DFT results

[HSE06] MnBiSe2Br (space group C2/m): computed least direct gap = 2.10 eV, computed band gap with spin-orbit coupling = 1.47 eV
[r²SCAN+rVV10] C14H11ClN2OS (space group P-1): computed least direct gap = 2.49 eV